Calculated properties

With AFQMC, we obtain for AsClTe (space group P3m1, trigonal) a cohesive energy of 2.603 eV/atom.

Calculations on AuF4Li (space group C2/m, monoclinic) with AFQMC yield a cohesive energy of 3.208 eV/atom.

Experimentally, O2Si (α-quartz, P3221) has a cohesive energy of 1859 kJ/mol (298 K, enthalpy of atomisation from thermochemical data). With AFQMC, we obtain for O2Si (space group P-3m1, trigonal) a cohesive energy of 6.157 eV/atom.

As measured, AlSb (ZnS type, F-43m) has a cohesive energy of 3.47 eV per atom (atomization enthalpy at 298 K, thermochemical cycle). Calculations on AlSb (space group P4_2/mnm, tetragonal) with AFQMC yield a cohesive energy of 3.404 eV/atom.